DFT results

Crystal & Case & Functional & Remark & Result \\
\hline
In$_{2}$O$_{3}$ with an amorphous structure & In atom (bonded to 6 O at 2.09 to 2.36 Å) (the lower in coupling of 2 such), defect-free, melt-quenched sample 5 & HSE06 on r2SCAN geometries & such values missed their lab check, which had only other elements; a learned potential made the glass & quadrupole coupling C_Q of ¹¹⁵In -165 MHz \\
amorphous In-Zn-O with In:Zn = 2:1 & In atom (bonded to 5 O and 1 H; to 5 O without the defect; 1.92 Å from the defect) at interstitial H (charge -1; as H on metal; nearest metals In at 1.8 Å, In at 1.9 Å, Zn at 2.9 Å, In at 3.0 Å and In at 3.2 Å) & HSE06 on r2SCAN geometries & such values missed their lab check, which had only other elements; a learned potential made the glass; usually not the lowest form at this charge & quadrupole coupling C_Q of ¹¹⁵In -120 MHz \\
amorphous In-Ga-Zn-O (In:Ga:Zn = 3:1:1) & In atom (bonded to 5 O and 1 H; to 6 O without the defect; 1.85 Å from the defect) at an O vacancy with one H 4.0 Å away (charge -1; as H on metal; the missing O was bonded to 2 In and 2 Zn; the metals nearest to the vacant site are Ga at 1.6 Å, In at 1.6 Å, Zn at 2.1 Å, Ga at 3.2 Å and Zn at 3.4 Å) & LAK on r2SCAN geometries & such values missed their lab check, which had only other elements; a learned potential made the glass; it may ionize in a larger cell; metals trap two of the electrons, and in HSE06 such forms are almost never as stable as charge +1 & quadrupole coupling C_Q of ¹¹⁵In -133 MHz \\
amorphous In-Ga oxide (In:Ga = 2:1) & In atom (with a share of the trapped electrons; neighbours O at 2.11, 2.13, 2.24 and 2.34 Å; nearest metal Ga at 2.64 Å; 2.55 Å from the defect) at interstitial H (charge -1; as a hydroxyl; nearest metals In at 2.5 Å, Ga at 2.6 Å, In at 2.6 Å, In at 2.7 Å and In at 3.3 Å) & HSE06 on r2SCAN geometries & such values missed their lab check, which had only other elements; a learned potential made the glass; metals trap two of the electrons, and in HSE06 such forms are almost never as stable as charge +1 & quadrupole coupling C_Q of ¹¹⁵In -255 MHz; field-gradient asymmetry η 0.37 \\
amorphous In-Ga-Zn-O (In:Ga:Zn = 2:1:3) & In atom (with a share of the trapped electrons; neighbours O at 2.15, 2.22, 2.23 and 2.39 Å; nearest metal Zn at 2.69 Å; 3.71 Å from the defect) at an O vacancy (charge 0; the missing O was bonded to 3 In and 1 Zn; nearest metals In at 2.2 Å, In at 2.3 Å, Zn at 2.4 Å, Zn at 3.2 Å and Zn at 3.2 Å) & LAK on r2SCAN geometries & such values missed their lab check, which had only other elements; a learned potential made the glass; it may ionize in a larger cell; includes a lasting rearrangement of the glass & quadrupole coupling C_Q of ¹¹⁵In -257 MHz; field-gradient asymmetry η 0.65 \\
amorphous In-Zn-O with In:Zn = 5:1 & In atom (bonded to 5 O; to 4 O without the defect; 3.12 Å from the defect) at interstitial H (charge -1; as H on metal; nearest metals Zn at 1.7 Å, In at 2.2 Å, In at 2.4 Å, Zn at 3.1 Å and In at 3.1 Å) & HSE06 on r2SCAN geometries & such values missed their lab check, which had only other elements; a learned potential made the glass; usually not the lowest form at this charge; includes a lasting rearrangement of the glass & quadrupole coupling C_Q of ¹¹⁵In -59 MHz \\
amorphous In-Zn-O with In:Zn = 1:2 & In atom (bonded to 6 O; to 5 O without the defect; 2.49 Å from the defect) at interstitial H (charge +1; as a hydroxyl; nearest metals In at 2.5 Å, In at 2.5 Å, In at 2.6 Å, In at 2.7 Å and In at 3.5 Å) & r2SCAN & such values missed their lab check, which had only other elements; a learned potential made the glass; includes a lasting rearrangement of the glass & quadrupole coupling C_Q of ¹¹⁵In -184 MHz; field-gradient asymmetry η 0.88 \\
amorphous In-Ga-Zn-O (In:Ga:Zn = 4:1:1) & In atom (bonded to 6 O; 3.02 Å from the defect) at interstitial H (charge +1; as a hydroxyl; nearest metals Ga at 2.6 Å, In at 2.6 Å, In at 2.8 Å, In at 3.0 Å and In at 3.3 Å) & LAK on r2SCAN geometries & such values missed their lab check, which had only other elements; a learned potential made the glass; the structure isn't a minimum in HSE06; includes a lasting rearrangement of the glass & quadrupole coupling C_Q of ¹¹⁵In 158 MHz \\
amorphous In-Ga oxide (In:Ga = 1:1) & In atom (bonded to 5 O at 2.09 to 2.19 Å), defect-free, quenched sample 7 & HSE06 on r2SCAN geometries & such values missed their lab check, which had only other elements; a learned potential made the glass & quadrupole coupling C_Q of ¹¹⁵In 253 MHz \\